Crystal; Symmetry; Theory; Remark; Mean electron effective mass [electron masses]
Ge2BiSbTe5; Cm; HSE06; -; 0.09
CaAg2SiS4; I222; HISS; -; 0.28
ordered Ba0.2Sr0.2Ca0.6O; Cm; r2SCAN; -; 0.56
TlIn3H4S4; P1; SOGGA; -; 0.30
wurtzite-kesterite AZTS; -; AK13; -; 0.34
TiSn3C4; P3m1; rSCAN; -; 0.67
Cs2N3Br; P4/mbm; mBEEF; doubtful; 0.80
LiZrPdGa; F-43m; PBEsol; -; 1.17
Al2CO (aluminium monoxycarbide); P-4m2; r2SCAN; -; 0.28
MgPbHg2S4; Cm; mTASK; -; 0.21
In2Al3AsSb4; R3m; HSE06; -; 0.10
Ca3SeTe2; Immm; rev-vdW-DF2; doubtful; 0.34